First-principles data

nickel platinum fluoride (NiPtF6) (Fm-3m, cubic), (100) facet by DFT-r2SCAN -> ionization energy 8.51 eV
BaSi(PO4)2 (C2/m), (11-2) surface by DFT-r2SCAN -> ionization energy 7.49 eV
MoBO3 (R-3c, rhombohedral), (10-14) facet by r²SCAN+U -> ionization energy 5.61 eV
CdNdFrPo3 (Cmcm, orthorhombic), (130) facet by r²SCAN+rVV10 (remark: 4f levels left out) -> ionization energy 4.55 eV
anti-CdCl2-type Cs2O (R-3m), (0001) surface by DFT-r2SCAN -> ionization energy 1.65 eV
Zn2SiO4 (P4_122, tetragonal), (001) facet by DFT-r2SCAN -> ionization energy 6.10 eV
ordered SrMg1.5Zn0.5P2 (P-3m1, trigonal), (02-21) facet by DFT-r2SCAN -> ionization energy 3.93 eV
MgAuAs (Pnma), (010) surface by r²SCAN+rVV10 -> ionization energy 4.70 eV